Calculated properties

[GGA-PBEsol] Pr2AuSb4 [P-4m2]: crystallographic density Dx = 8.38 g/cm3, DOS at the Fermi level = 0.41 per eV per atom
[r²SCAN+rVV10] BaSi2O5 (barium disilicate) [P-3]: crystallographic density Dx = 4.10 g/cm3, formation energy ΔEcp relative to the most competing phases = 166 meV atom⁻¹, E_coh per atom = 6.31 eV/atom [experiment: BaSi2O5 (sanbornite (β, orthorhombic), Pnma): density = 3.7 g/cm³]
[r²SCAN] CoO(OH) (cobalt oxide hydroxide) [Pmn21], no spin: crystallographic density Dx = 5.60 g/cm3, E_coh per atom = 4.42 eV/atom [experiment: CoO(OH) (NaHF2 type, R-3m): density = 4.92 g/cm³ (X-ray density, X-ray powder diffraction)]
[r²SCAN] CaBeSiO4 [P21/c]: crystallographic density Dx = 3.13 g/cm3, E_coh per atom = 6.29 eV/atom
[r²SCAN+U] RbCrO2 [R-3m]: crystallographic density Dx = 5.40 g/cm3
[r²SCAN] NaLaZn2Ge2 [P-3m1]: crystallographic density Dx = 5.64 g/cm3, E_coh per atom = 3.12 eV/atom, DOS at the Fermi level = 0.12 per eV per atom
[r²SCAN] VMnBe4 [F-43m]: crystallographic density Dx = 4.17 g/cm3, formation energy ΔEcp relative to the most competing phases = -102 meV atom⁻¹, E_coh per atom = 4.19 eV/atom, DOS at the Fermi level = 0.09 per eV per atom
[HSEsol] CaCu4P2 [P42/mnm]: crystallographic density Dx = 6.02 g/cm3, formation energy ΔEcp relative to the most competing phases = -35 meV atom⁻¹
[GGA-PBE] Tl5Ag9Te6 [P312]: crystallographic density Dx = 7.97 g/cm3, formation energy ΔEcp relative to the most competing phases = 64 meV atom⁻¹, E_coh per atom = 2.47 eV/atom, DOS at the Fermi level = 0.19 per eV per atom
[r²SCAN] LuCu2ScS4 [Pmc21]: crystallographic density Dx = 5.21 g/cm3, formation energy ΔEcp relative to the most competing phases = 10 meV atom⁻¹, E_coh per atom = 5.01 eV/atom
[r²SCAN+U] Ba2GaUO6 [Fm-3m]: crystallographic density Dx = 7.80 g/cm3
[r²SCAN] LaOs2B2 [I4/mmm]: crystallographic density Dx = 10.93 g/cm3, E_coh per atom = 6.94 eV/atom, DOS at the Fermi level = 0.48 per eV per atom
[r²SCAN] Fe6ZnGa [P4/mmm]: crystallographic density Dx = 8.07 g/cm3, formation energy ΔEcp relative to the most competing phases = 16 meV atom⁻¹, E_coh per atom = 4.09 eV/atom, DOS at the Fermi level = 0.44 per eV per atom
[r²SCAN] RbIn2SbO6 [P1]: crystallographic density Dx = 4.87 g/cm3, E_coh per atom = 4.28 eV/atom
[r²SCAN] Cs7PdP [Cmcm]: crystallographic density Dx = 2.29 g/cm3, E_coh per atom = 1.50 eV/atom, DOS at the Fermi level = 0.891 per eV per atom
[r²SCAN] EuSiO3 (europium(II) metasilicate) [Pm-3m]: crystallographic density Dx = 7.63 g/cm3, formation energy ΔEcp relative to the most competing phases = 273 meV atom⁻¹, E_coh per atom = 6.00 eV/atom, DOS at the Fermi level = 0.35 per eV per atom
[r²SCAN] PbOsF6 [P-1]: crystallographic density Dx = 6.73 g/cm3, formation energy ΔEcp relative to the most competing phases = -15 meV atom⁻¹, E_coh per atom = 4.16 eV/atom
[r²SCAN+rVV10] Ba(ClO4)2 (barium perchlorate) [Fddd]: crystallographic density Dx = 3.75 g/cm3, formation energy ΔEcp relative to the most competing phases = 56 meV atom⁻¹, E_coh per atom = 3.33 eV/atom [experiment: Ba(ClO4)2 (hexagonal): density = 3.681 g/cm³ (298 K)]
[r²SCAN+rVV10] Ca2SnI6 [P-3m1]: crystallographic density Dx = 4.39 g/cm3, formation energy ΔEcp relative to the most competing phases = 1 meV atom⁻¹, E_coh per atom = 3.25 eV/atom
[r²SCAN] K2PtSb2 [Cmcm]: crystallographic density Dx = 5.25 g/cm3, formation energy ΔEcp relative to the most competing phases = 45 meV atom⁻¹, E_coh per atom = 3.04 eV/atom, DOS at the Fermi level = 0.61 per eV per atom
[GGA-PBE] ThAsTe [I4/mmm]: crystallographic density Dx = 8.76 g/cm3, E_coh per atom = 5.08 eV/atom, DOS at the Fermi level = 0.30 per eV per atom
[r²SCAN+rVV10] ThUPdPt5 [P4/mmm]: crystallographic density Dx = 17.81 g/cm3, formation energy ΔEcp relative to the most competing phases = 22 meV atom⁻¹, E_coh per atom = 6.88 eV/atom, DOS at the Fermi level = 0.49 per eV per atom
[GGA-PBE] Li3FeO4 [Pmn21]: crystallographic density Dx = 2.72 g/cm3, formation energy ΔEcp relative to the most competing phases = 62 meV atom⁻¹, E_coh per atom = 4.44 eV/atom
[r²SCAN] Fe2SiO4 (iron orthosilicate) [R3m]: crystallographic density Dx = 4.93 g/cm3, formation energy ΔEcp relative to the most competing phases = 77 meV atom⁻¹, E_coh per atom = 5.66 eV/atom [experiment: Fe2SiO4 (Pnma): density = 4.3 g/cm³ (293 K)]